Calculated properties

| Formula | Space group | Case | Theory | Remark | net magnetization [μ_B/atom] |
|---|---|---|---|---|---|
| FeCoB | Amm2 | +3% uniaxial strain along [100], other dimensions held | GGA-PBE | - | 1.03 |
| Fe2H3P3O9 | P63/m | - | r2SCAN+rVV10 | not the ground state | 0.59 |
| VSiC2 | P3m1, no. 156 | moments aligned ferromagnetically | GGA-PBE | - | 0.15 |
| CrMnFe2O6 | P21/m, no. 11 | - | r²SCAN | - | 0.10 |